Calculated properties

H interstitial near the nitrided SiO2/4H-SiC interface on the polar (0001) and (000-1) faces, in amorphous SiO2, 1.9 Å from interface 1 (nitrided SiO2 on Si-face 4H-SiC(0001)), bonded to 1 N for q = +1 and 1 Si for q = -1 | DFT-r2SCAN (remark: one site in one model; the same calculation in HSE06 missed its lab check) | effective electron correlation energy, U_eff, of the defect in charge state 0 -2.67 eV
N on O's site in amorphous InGaZnO4 of low density (4.75 g/cm³), at an O site originally bonded to Ga at 1.86 Å, Ga at 1.89 Å, In at 2.23 Å | HSE06 (relaxed in HSE06) (remark: a learned potential made the glass; not checked against measurements, and a related check on crystals missed; one site in one model; includes a lasting rearrangement of the glass) | U_eff -0.61 eV
O interstitial in amorphous In-Ga-O (In:Ga = 1:1), site forming a peroxide in charge state 0, one O bonded to Ga (1.91 Å) and In (2.34 Å), the other to two In (2.13 and 2.28 Å) | HSE06 (relaxed in HSE06) (remark: a learned potential made the glass; not checked against measurements, and a related check on crystals missed; one site in one model; includes a lasting rearrangement of the glass) | U_eff -0.48 eV
a-In-Ga-Zn-O (In:Ga:Zn = 4:1:1) containing an O_i defect, at a site where it rests at charge 0 as a peroxide ion, with O bonded to Ga at 1.89 Å, In at 2.26 Å, and O bonded to Zn at 1.98 Å, In at 2.21 Å, Ga at 2.21 Å | DFT-r2SCAN (remark: a learned potential made the glass; not checked against measurements, and a related check on crystals missed; a single hole may be bound too weakly; one site in one model; includes a lasting rearrangement of the glass) | U_eff 0.51 eV
O interstitial in amorphous Ga-Zn-O (Ga:Zn = 1:5), site where the 0 charge state forms a peroxide anion, each O coordinated to two Zn, at 1.99 and 2.02 Å for one O and 2.05 and 2.12 Å for the other | HISS (remark: a learned potential made the glass; not checked against measurements, and a related check on crystals missed; a single hole may be bound too weakly; one site in one model) | U_eff -0.14 eV
near-interface oxygen vacancy in a-HfO2/a-In3GaZn2O8, at a depth of 0.4 Å in amorphous HfO2 from interface 1, with 2 Hf, 1 In and 1 Zn nearest neighbors | TASK (remark: one site in one model; includes a wider rearrangement of the stack; not converged with the cell's size; a lower structure may be missing; the same calculation in HSE06 missed its lab check) | effective electron correlation energy, U_eff, of the defect in charge state +1 -0.51 eV